DFT results

- MoSi2-type FeAl2(110) surface, 10.5 Å film: LDA (remark: doubtful: it includes the strain energy of another functional's geometry) surface energy 2.20 J/m²
- ordered In0.375Ga0.375Al0.25N (Cm, no. 8), neutral In vacancy (V_{In}) (site 3 of 3), 32-atom cell: HSE06 computed gap between filled and empty levels 1.137 eV, net spin moment of the cell 3 μB, largest spin moment on one atom 0.631 μB
- NbSi3C4 (P3m1, no. 156): LDA energy of formation -0.05 eV per atom
- zinc-blende niobium nitride(110) surface, 10.1 Å film: LDA density of states within about 0.2 eV of the Fermi level 0.626 states/eV per atom
- Ga6Te2SSe3 (P321, no. 150): PBE+D3(BJ) mean electron mass 0.11 electron masses
- ZrCuSiP(100) surface (P4/nmm, no. 129), 3.6 Å film: PBEsol mean distance to the nearest neighbour 2.367 Å, distance between the film's outermost nuclei 2.768 Å, shortest distance between two atoms 2.272 Å
- In2GaP2As (P3m1, no. 156), Pb replacing In (Pb_{In}) (site 4 of 4), 1 in 12: r²SCAN+D3(BJ) (remark: doubtful) net spin moment of the cell 0.375 μB, largest spin moment on one atom 0.047 μB
- InGaAlAs3 (Imm2), (010) surface, 10.4 Å film: PBEsol electron affinity 4.25 eV
- ZrTe2 (P-3m1), sheet, 1 layer: PBE+D3(BJ) energy of formation -0.73 eV per atom
- TiSiC2(10-10) surface (P6_3mc, no. 186), 11.2 Å film: PET-OMAD-S (machine-learned potential) surface energy 1.98 J/m²
- Cd2SSe (P3m1), Ga substituting for Cd (next to 1 S and 3 Se), 1 in 18: SevenNet-l3i5 (machine-learned potential) substitution energy -0.17 eV
- rock-salt cadmium oxide: BLYP density of states within about 0.2 eV of the Fermi level 0.229 states/eV per atom, mean Fermi velocity 2.194 10⁵ m/s
- Ga3AsSb2 (I-4m2, no. 119), Sn replacing As (Sn_{As}), 1 in 5: PBEsol substitution energy 0.82 eV
- ordered Ge0.5Si0.5O2(001) surface (P-42_1m, no. 113), 11.2 Å film: r²SCAN electron affinity 5.26 eV
- Ta2Si3C5 (P3m1), B substituting for C (site 5 of 5), 20% B: revPBE (remark: doubtful) density of states within about 0.4 eV of the Fermi level 0.288 states/eV per atom
- SnPtSe4 (P-3m1, no. 164), Bi replacing Se (Bi_{Se}) (next to 3 Sn), 1 in 16: PBE+D3(BJ) substitution energy 1.21 eV
- 1T-SnSe2 (P-3m1), sheet, 1 layer: PBE+rVV10L electron affinity 5.23 eV [measured: SnSe2 (P-3m1): electron affinity = 5.18 eV (n-type)]
- HfMoPb2S4 (P-6m2, no. 187), neutral Mo vacancy (V_{Mo}), 32-atom cell: PBEsol mean outward shift of the defect site's first shell of neighbours -0.042 Å, largest shift of a host atom 0.535 Å
- CsCl-type LiHg (Pm-3m), neutral Hg vacancy, 32-atom cell, Li-rich: SCAN (remark: doubtful: it includes the strain energy of another functional's geometry) defect formation energy -0.02 eV
- gamma-brass Au5Cd8, neutral Au vacancy (V_{Au}) (12-fold site), 26-atom cell, Cd-rich: PBE (remark: doubtful) defect formation energy 0.00 eV
- Li2RuSb2 (Cmcm, no. 63): SCAN density of states within about 0.4 eV of the Fermi level 0.432 states/eV per atom
- Ga2AlPAs2(11-20) surface (P3m1, no. 156), 4.0 Å film: PBE electron affinity 3.68 eV
- ordered Si2.5Ge0.5C2 (Cm, no. 8): r²SCAN density of states within about 0.4 eV of the Fermi level 0.078 states/eV per atom
- ordered MgS0.5Te0.5 (Cm, no. 8): HSE03 computed widest gap near the Fermi level 2.528 eV, computed gap between filled and empty levels 2.528 eV
- WMoSeTe3 (P3m1), neutral Mo vacancy, 24-atom cell, from the pure elements: rev-vdW-DF2 defect formation energy 3.66 eV
- Al6AsP2Sb3 (Cm), (010) surface, 18.6 Å film: PBE ionization potential 4.58 eV
- B2NP (R3m), (11-20) surface, 8.7 Å film: PBEsol electron affinity 4.70 eV
- ordered Cs0.5K0.5NaSe (P-4m2, no. 115): r²SCAN+D3(BJ) highest zone-centre vibration of the computed cell 167.9 cm⁻¹
- AlN (aluminum nitride) (F-43m, no. 216), (110) slab, 6.2 Å film: PBEsol ionization potential 5.81 eV [measured: AlN (P63mc): ionisation energy = 9.5 eV (air-exposed epitaxial film, unchanged after sputter and anneal, synchrotron ARUPS)]
- ordered Ga0.8Al0.2As (Imm2, no. 44): MACE-MPA-0 (machine-learned potential) shear modulus (Hill average) 33.74 GPa, Young's modulus (Hill average) 86.92 GPa, highest zone-centre vibration of the computed cell 332.2 cm⁻¹, Poisson's ratio (Hill average) 0.288, Vickers hardness (empirical estimate) 5.095 GPa, longitudinal speed of sound in a polycrystal 4.864 km/s
- lonsdaleite (carbon): SCC-DFTB+LJ (tight binding) computed band gap 6.55 eV [measured: C (diamond, Fd-3m): band gap = 5.47 eV (300 K)]
- wurtzite magnesium oxide(11-20) surface, 6.6 Å film: PBEsol mean distance to the nearest neighbour 1.922 Å, distance between the film's outermost nuclei 4.916 Å, shortest distance between two atoms 1.902 Å